[r²SCAN on r²SCAN+rVV10 geometries] clean C54-TiSi2(001), surface Ti atom (bonded to H and 8 Si; level with the adsorbate-free surface's top heavy atom) beside reacted HBr (split into Br (on Ti) and H (on Si and Ti)), coverage 0.64 per nm² (remark: the thin slab distorts; the surface is metastable, as it has a lower form; other products may be lower): Bader charge on Ti in the ground state = 1.25 e, Bader charge of Ti with the core hole (hole charge included) = 0.85 e